Simulation summary

Crystal  Symmetry  Case  Functional  Result
VCaS3  P4mm  no spin  PBE  cell length a 4.509 angstrom; lattice constant c 5.569 angstrom; volumetric mass density 2.745 g cm⁻³; avg. NN distance r_NN 2.351 angstrom
Nb2GaLiO6  Pmm2  at 8 GPa  r2SCAN  cell length a 2.986 angstrom; b-axis length 9.319 angstrom; lattice constant c 3.968 angstrom; volumetric mass density 5.389 g cm⁻³; avg. NN distance r_NN 1.871 angstrom; average Ga-site bond length (4 nearest neighbors) 1.830 angstrom